At the LDA level, WCaPb2O6 (No. 225) (remark: doubtful: it includes the strain energy of another functional's geometry) shows an E_f of -2.21 eV atom⁻¹.
According to rev-vdW-DF2, Cu2Sn3CdO6 (No. 99) (remark: doubtful) has a largest on-site spin moment of 0.109 μB.
At the PBEsol level, Al4SbAs3 (P-43m) (+1.5% biaxial strain in the (001) plane, other dimensions held) shows a softest optical mode frequency at q = 0 (negative if unstable) of 81.66 cm-1.
At the PBEsol level, Zr2HfO6 (No. 5) shows a shear modulus (VRH average) of 9.83 GPa, a modulus of elasticity (Hill average) of 26.75 GPa, a VRH Poisson's ratio of 0.360, a longitudinal wave velocity of the polycrystalline aggregate of 3.641 km s⁻¹ and a polycrystalline transverse sound velocity of 1.702 km s⁻¹.